Calculated properties

calcium monoaluminate [P2_1/m], +1.6% biaxial strain in the (001) plane, other dimensions held by DSH → theoretical E_gap 8.60 eV
Ti2CN [P6_3/mmc] by PBEsol → V/N 9.8 Å³ per atom